Computed values

At the r²SCAN level, CdNa2Br4 (Cmmm) (uniaxial strain ∥ [001]: -1.5%) shows a median of the optical transition energies of 8.855 eV, a strain energy Es of 0.774 meV atom⁻¹ and a uniaxial stress σ (positive in tension) of -0.515 GPa. At the r²SCAN level, LaYZn2Ga2 (P-3m1) shows a density of 6.366 g/cm^3, an average distance from each atom to its closest neighbor of 2.756 Å, a unit-cell parameter a of 4.412 Å, a lattice constant c of 7.705 Å and a mean La-site bond distance (CN = 14) of 3.400 Å. According to MS-PBEl, MoCr3Al2C2 (P3m1) has an electronic DOS in a window of about ±0.2 eV centered on the Fermi energy of 0.625 states/eV per atom. At the LDA+U level, GaSc3Ba2O8 (P3) shows an electron effective mass of 0.48 m0. At the PET-MAD-S 1.6 (machine-learned potential) level, BiTi2Hf2Sb (I4mm) shows a c44 of 27.43 GPa, a Poisson's ratio from the Hill-averaged bulk and shear moduli of 0.363, a longitudinal sound speed in the polycrystalline material of 3.814 km/s, a transverse elastic wave velocity in the polycrystal of 1.769 km/s and a θD^el of 216.3 K. According to r²SCAN, Cu3Mo (P63/mmc) has a density of 9.397 g/cm^3, an average distance from each atom to its closest neighbor of 2.562 Å, a unit-cell parameter a of 5.323 Å, a lattice constant c of 4.128 Å and a smallest separation between any molybdenum atom and another atom of 2.595 Å. According to PET-OMat-S (machine-learned potential), AlCoSrO6 (P-31c) has a softest optical mode frequency at q = 0 (negative if unstable) of 74.52 1/cm. According to LDA, Mn5Al6 (Immm) (remark: doubtful: it includes the strain energy of another functional's geometry) has an E_form of -0.2 eV/atom. At the HSE06 level, MnLa2CdO6 (R-3) shows a calculated energy gap of 3.4 eV. According to MACE-MPA-0 (machine-learned potential), SnGeSi6 (I-4) has a mean atomic volume of 23 A^3/atom. According to r²SCAN+D3(BJ), CdSbO2F (P21/m) has a mean atomic volume of 15 A^3/atom. At the LDA level, PtHfMoS6 (P3m1) (remark: doubtful: it includes the strain energy of another functional's geometry) shows an E_form of -0.9 eV/atom.